Simulation summary

hybrid DFT (HSE06) run on RbHgGeF6 (P-1) finished: computed band gap = 5.49 eV
hybrid DFT (HSE06) run on SrZnSbH (P3m1) finished: computed band gap = 1.79 eV